| Compound | System | Method | Remark | Gibbs free energy of activation ΔG‡ at 25 °C for the greatest climb from the reactants or any previously reached minimum [kJ/mol] | Decadic logarithm of the Eyring–Polanyi rate per bond in s⁻¹ at 25 °C with etchant at 1 mol dm⁻³ |
|---|---|---|---|---|---|
| aqueous cleavage of the Si-Cl bond of Si(SiH3)3-Cl (a cluster model of silicon after a halogen's etch) by HO2⁻ (keeping its O-O bond) | 1 M etchant, 3 more waters treated explicitly, associative channel | ωB97M-V/SMD//B3LYP-D4 | this method missed its lab check; rough, as its top isn't a saddle | 38.5 | 6.0 |